Computed values

Q: What does r2SCAN and r2SCAN+rVV10 give for Ca₂ZnSbAs [P2₁/m, #11]?
A: The max. polar LO freq. is 290 cm^-1.

Task: estimate the r2SCAN+U result for the strontium manganese titanium oxide Sr₄MnTiO₈ [Cmmm, #65] (evaluated at temperature T = 600 K).
Answer: a-axis lattice thermal conductivity 4.2 W m-1 K-1, LTC along the b-axis 3.2 W m-1 K-1 and lattice thermal conductivity κl in the c direction 4.2 W m-1 K-1

Task: estimate the r2SCAN result for rubidium orthoarsenate (Rb₃AsO₄) [Pnma, #62].
Answer: root-mean-square displacement of Rb along one axis at 0 K 0.052 Å, root-mean-square displacement of As along one axis at 0 K 0.040 Å and root-mean-square displacement of O along one axis at 0 K 0.073 Å

Q: What does HSE06 give for Au(BF₄)F [P4/n, #85]?
A: The electronic dielectric constant is 2.93, the refr. index is 1.71, the birefringence Δn is 0.570, the sub-bandgap reflectance is 0.069 and the electronic polarisability is 8.53 Å³ per formula unit.

Task: estimate the r2SCAN result for intermetallic TiIrZnAl [F-43m, #216].
Answer: mean onsite force constant of the titanium atoms 214 N/m, mean onsite force constant of the iridium atoms 156 N/m, mean onsite force constant of the zinc atoms 96 N/m and mean onsite force constant of the aluminum atoms 141 N/m

Task: estimate the r2SCAN result for PtGeTe [P2₁3, #198].
Answer: root-mean-square displacement of Pt along one axis at 0 K 0.028 Å, root-mean-square displacement of Ge along one axis at 0 K 0.038 Å and root-mean-square displacement of Te along one axis at 0 K 0.032 Å

Q: What does r2SCAN+SOC give for BaAg₂SiTe₃S [Cm, #8] (remark: The undoped crystal's own electrons and holes change the coefficient by 10 μV/K or more up to 10¹⁸ per cm³ at 900 K, and the second set's often at heavier doping and lower temperature too. Those values hang on the gap, and on giving electrons and holes the same relaxation time. r2SCAN usually makes a gap too narrow. HSE06 gives these bands a gap of 1.28 eV)?
A: The S (undoped, highest-σ direction, 600 K) is 58 μV/K, the S (undoped, highest-σ direction, 900 K) is -10 μV/K, the Seebeck coeff. (intrinsic, 2nd most conductive direction, 600 K) is -45 μV/K, the Seebeck coeff. (intrinsic, 2nd most conductive direction, 900 K) is -40 μV/K, the intrinsic thermopower along the third most conductive direction at 600 K is -45 μV/K and the intrinsic thermopower along the third most conductive direction at 900 K is -53 μV/K.

Q: What does HSE06+SOC give for holes in SrNb6O16 [Amm2]?
A: The peak thermoelectric power factor per relaxation time at room temperature is 7.8 ×10¹⁰ W/(m K² s), the peak thermoelectric power factor per relaxation time at 600 K is 16 ×10¹⁰ W/(m K² s) and the peak thermoelectric power factor per relaxation time at 900 K is 27 ×10¹⁰ W/(m K² s).

Task: estimate the r2SCAN+rVV10 result for scandium tribromide (ScBr₃) [R-3, #148].
Answer: mean onsite force constant of the scandium atoms 139 N/m and mean onsite force constant of the bromine atoms 73 N/m

Q: What does r2SCAN give for Ca₂(O₂)F₅ [Cmmm, #65] (remark: has imaginary modes; without LO-TO splitting)?
A: The highest-frequency Γ mode without LO–TO splitting is 1726 cm^-1.

Task: estimate the HSE06 result for RbSn2(AsO4)3 [R-3c].
Answer: electronic dielectric constant 2.85, refr. index 1.69, birefringence Δn 0.024, sub-bandgap reflectance 0.065 and electronic polarisability 25.2 Å³ per formula unit

Task: estimate the r2SCAN+SOC result for ordered CuIn₀.₅Ga₀.₅S₂ [I-4, #82] (remark: The undoped crystal's own electrons and holes change the coefficient by 10 μV/K or more up to 10¹⁹ per cm³ at 900 K, and the second set's often at heavier doping and lower temperature too. Those values hang on the gap, and on giving electrons and holes the same relaxation time. r2SCAN usually makes a gap too narrow. HSE06 gives these bands a gap of 1.67 eV).
Answer: undoped thermopower at 600 K with ∇T along a -489 μV/K, undoped thermopower at 900 K with ∇T along a -319 μV/K, Seebeck coefficient Sc of the undoped material at 600 K -458 μV/K and Seebeck coefficient Sc of the undoped material at 900 K -294 μV/K

Task: estimate the r2SCAN+U result for Ba₂CaCuCr₂F₁₄ [C2/c, #15].
Answer: energy above the hull (EAH) 0.0 meV per atom and calculated density 4.60 g/cm3

Task: estimate the r2SCAN result for the strontium palladium oxide SrPd₃O₆ [Cmmm, #65].
Answer: Pd–O nearest-neighbor distance 1.99 Å and Sr–O nearest-neighbor distance 2.42 Å

Q: What does r2SCAN give for CaAl₂SiO₆ [Cc, #9] (remark: without LO-TO splitting)?
A: The highest-frequency Γ mode without LO–TO splitting is 1033 cm^-1.

Q: What does r2SCAN and HSE06 give for GaRuSbO₆ [P4₂nm, #102]?
A: The highest thickness-shear piezoelectric coupling K² is 0.1 %, the largest effective e31 of a substrate-clamped film is 0.12 C/m2 and the highest figure of merit for piezoelectric energy harvesting is 0.12 GPa.

Q: What does HSE06 give for Ni4Nb2O9 [Pbcn]?
A: The electronic dielectric constant is 4.83, the refr. index is 2.20, the birefringence Δn is 0.064, the sub-bandgap reflectance is 0.140 and the electronic polarisability is 21.3 Å³ per formula unit.

Task: estimate the HSE06+SOC result for 3R-tungsten disulphide [R3m, #160].
Answer: ratio of electrical conductivity to relaxation time at 900 K without doping 0.00097 ×10¹⁸ per Ω m s

Task: estimate the r2SCAN+SOC result for PrRh3C [Pm-3m] (remark: The undoped crystal's own electrons and holes change the coefficient by 10 μV/K or more up to 10²¹ per cm³ at 300 K, up to 10²¹ at 600 K and up to 10²¹ at 900 K, and the second set's often at heavier doping and lower temperature too. Those values, of which some even have their sign reversed, hang on the overlap, and on giving electrons and holes the same relaxation time. r2SCAN can close a real gap. In the DFT code and without spin-orbit coupling, HSE06 gives these bands no gap).
Answer: ratio of electrical conductivity to relaxation time at room temperature without doping 150 ×10¹⁸ per Ω m s, ratio of electrical conductivity to relaxation time at 600 K without doping 150 ×10¹⁸ per Ω m s and ratio of electrical conductivity to relaxation time at 900 K without doping 150 ×10¹⁸ per Ω m s

Task: estimate the r2SCAN result for the silver cadmium gallium sulfide AgCd₂GaS₄ [I-42m, #121].
Answer: wavenumber of the most intense infrared band 263 cm^-1, absolute infrared intensity of the most intense band 900 km/mol, IR intensity summed over all modes 2228 km/mol and max. polar LO freq. 362 cm^-1

Q: What does r2SCAN give for potassium arsenite (KAsO₂) [Pbcm, #57]?
A: The vibrational free energy at 50 K is 53 meV per atom, the vibrational free energy at 100 K is 50 meV per atom, the vibrational free energy at 200 K is 35 meV per atom, the vibrational free energy at 298 K is 10 meV per atom, the vibrational free energy at 600 K is -102 meV per atom and the vibrational free energy at 1000 K is -308 meV per atom.

Task: estimate the r2SCAN result for intermetallic PdAu₁₅ [P-6m2, #187] (remark: without LO-TO splitting).
Answer: highest-frequency Γ mode without LO–TO splitting 156 cm^-1

Q: What does HSE06+SOC give for electrons in Cu2SnSeS2 [Cmc21]?
A: The thermoelectric power at 900 K and a carrier density of 1e+18 cm⁻³ is -306 μV/K, the thermoelectric power at 900 K and a carrier density of 1e+19 cm⁻³ is -224 μV/K and the thermoelectric power at 900 K and a carrier density of 1e+20 cm⁻³ is -135 μV/K.

Task: estimate the r2SCAN+SOC result for holes in Rb2Hg2PdBr8 [C2/m] (remark: The undoped crystal's own electrons and holes change the coefficient by 10 μV/K or more up to 10¹⁸ per cm³ at 900 K, and the second set's often at heavier doping and lower temperature too. Those values hang on the gap, and on giving electrons and holes the same relaxation time. r2SCAN usually makes a gap too narrow. HSE06 gives these bands a gap of 2.71 eV; The holes are so heavy that they may hop rather than move in bands, which the calculation assumes).
Answer: thermoelectric power at room temperature and a carrier density of 1e+18 cm⁻³ 700 μV/K, thermoelectric power at room temperature and a carrier density of 1e+19 cm⁻³ 502 μV/K, thermoelectric power at room temperature and a carrier density of 1e+20 cm⁻³ 303 μV/K and thermoelectric power at room temperature and a carrier density of 1e+21 cm⁻³ 99 μV/K